Calculated properties

## Sc7C5 (C2/m)
DFT-r2SCAN results
reflectivity at 450 nm: 40 %
reflectivity at 550 nm: 40 %
reflectivity at 633 nm: 40 %
reflectivity at 650 nm: 40 %

## LaPtGa3 (I-4m2, No. 119)
DFT-r2SCAN results
reflectivity at 450 nm: 53 %
reflectivity at 550 nm: 54 %
reflectivity at 633 nm: 51 %
reflectivity at 650 nm: 52 %

## TaCrIr2 (P4/mmm, No. 123)
DFT-r2SCAN results
reflectivity at 450 nm: 58 %
reflectivity at 550 nm: 57 %
reflectivity at 633 nm: 54 %
reflectivity at 650 nm: 54 %

## Fe4Ni5 (I4/mmm, No. 139)
DFT-r2SCAN results
reflectivity at 450 nm: 63 %
reflectivity at 550 nm: 61 %
reflectivity at 633 nm: 61 %
reflectivity at 650 nm: 61 %